Simulation summary

* intermetallic Sr2SnBi2 (No. 71), wavelength: 1550, thickness: 10: PBEsol, from the optical spectrum intraband plasma frequency 4.06 eV
* Sc3NiSi3 (scandium nickel silicide) (No. 12): r²SCAN, from the optical spectrum intraband plasma frequency 2.47 eV
* intermetallic Fe13Pb2 (No. 2): r²SCAN, from the optical spectrum intraband plasma frequency 4.30 eV
* intermetallic VCo4Ga3 (No. 139): r²SCAN, from the optical spectrum intraband plasma frequency 3.51 eV
* intermetallic SrY8Co4 (No. 87): r²SCAN, from the optical spectrum intraband plasma frequency 2.03 eV
* TiMoAs2 (titanium molybdenum arsenide) (No. 26): r²SCAN, from the optical spectrum intraband plasma frequency 2.08 eV
* TiTaN (titanium tantalum nitride) (No. 156): r²SCAN, from the optical spectrum intraband plasma frequency 3.37 eV
* InSnSb (indium tin antimonide) (No. 44): r²SCAN, from the optical spectrum intraband plasma frequency 7.01 eV
* LaNi2Si (Cmcm): r²SCAN, from the optical spectrum intraband plasma frequency 3.96 eV
* intermetallic Mg4AuHg (No. 26): r²SCAN, from the optical spectrum intraband plasma frequency 6.01 eV
* intermetallic Y4AgZn3 (No. 166): r²SCAN+rVV10, from the optical spectrum intraband plasma frequency 3.58 eV
* indium antimony telluride (No. 71): r²SCAN+rVV10, from the optical spectrum intraband plasma frequency 5.85 eV
* La4InSb2 (lanthanum indium antimonide) (No. 122): r²SCAN+rVV10, from the optical spectrum intraband plasma frequency 1.46 eV
* Ti2S (titanium sulfide) (No. 58): r²SCAN, from the optical spectrum intraband plasma frequency 2.23 eV
* Ca3N (calcium nitride) (No. 193): r²SCAN+rVV10, from the optical spectrum intraband plasma frequency 3.34 eV
* Zr5C4 (zirconium carbide) (No. 2): r²SCAN, from the optical spectrum intraband plasma frequency 2.94 eV
* trimolybdenum silicide (No. 133): r²SCAN, from the optical spectrum intraband plasma frequency 2.35 eV
* palladium diselenide (No. 205): r²SCAN, from the optical spectrum intraband plasma frequency 3.48 eV
* Ca3RhC4 (calcium rhodium carbide) (No. 71): r²SCAN, from the optical spectrum intraband plasma frequency 3.54 eV
* Mg2IrSn (F-43m): r²SCAN, from the optical spectrum intraband plasma frequency 5.73 eV
* intermetallic MgTiIn2 (No. 123): r²SCAN+rVV10, from the optical spectrum intraband plasma frequency 2.99 eV
* Ti3BiTe (titanium bismuth telluride) (No. 11): r²SCAN, from the optical spectrum intraband plasma frequency 1.41 eV
* intermetallic ScTiRu2 (No. 225): r²SCAN, from the optical spectrum intraband plasma frequency 6.22 eV
* Sc2Rh5P2 (P4/mmm): r²SCAN+rVV10, from the optical spectrum intraband plasma frequency 3.61 eV